Calculated properties

With RPBE//r2SCAN+rVV10, we obtain for the reaction Si3H8(g) → SiH(SiH3)2* + H* (dissociative adsorption) at the two atoms of the upper terrace's last dimer (bare Si and bare Si) on otherwise H-saturated Si(001)(2×1) containing rebonded SB steps (4.73 nm² supercell) (remark: not checked against measurements) an E$_{ads}$ of the unreacted molecule (negative = bound) of 0.34 eV and an energy change on going from the separated reactants to the product of -1.68 eV.